Q: What does HSE06 give for a nitrogen dangling bond with two Si neighbours and one Ga neighbour plus an added F atom, near the interface of Si₃N₄ grown on the polar faces of Al₀.₂₅Ga₀.₇₅N (1.1 Å on the a-Si₃N₄ side of interface 1, Al₀.₂₅Ga₀.₇₅N(0001) metal face) (remark: one site in one model; the site was built around H, so may be tight; a lower structure may be missing; the passivant also bonds to other atoms; not checked against measurements)?
A: The F passivation (binding) energy vs. interstitial F at 4.7 Å depth in amorphous Si₃N₄, E_F − E_V = 0 in Al₀.₂₅Ga₀.₇₅N, positive if bound is -0.47 eV.